{"compound": "rhombohedral Be2O6TiZr", "space_group": "R-3, #148", "method": "HSE", "calculated band-gap energy [eV]": 4.54}
{"compound": "orthorhombic Cu3Y2", "space_group": "Cmce, #64", "method": "r²SCAN", "volume [Å³ per atom]": 18.9}